Simulation summary

Compound	System	Functional	Remark	Result
interstitial O near the HfSiO4/Si(001) interface	0.5 Å into the Si from interface 2, the lower (001) face of Si against HfSiO4, bonded to 3 Si at charge +2, bonded to 2 Si at charge -2	HISS	one site in one model; one charge is only metastable; its rebonding leaves an atom further out short of a bond; the same calculation in HSE06 missed its lab check	trap energy E_T − E_V for the 0/-1 transition, referenced to the Si valence band 4.35 eV; trap energy E_T − E_V for the 0/-2 transition, referenced to the Si valence band 2.79 eV
Pt_Si point defect near the SiO2/Si(001) interface	3.6 Å into the Si from interface 1	TASK	one site in one model	trap energy E_T − E_V for the 0/-1 transition, referenced to the Si valence band 0.64 eV
N vacancy with added H and F near the interface of Si3N4 on Si(001)	0.1 Å into the Si from interface 1	HSE06 hybrid DFT	one site in one model; this method missed its lab check	trap energy E_T − E_V for the +1/0 transition, referenced to the Si valence band 0.66 eV
interstitial N near the Si4O5N2/Si(001) interface	1.5 Å into the Si from interface 2, bonded to 3 Si at charge +1, bonded to 2 Si at charge -1	TASK	one site in one model; includes a wider rearrangement of the stack; its rebonding leaves an atom further out short of a bond; the same calculation in HSE06 missed its lab check	trap energy E_T − E_V for the 0/-1 transition, referenced to the Si valence band 0.36 eV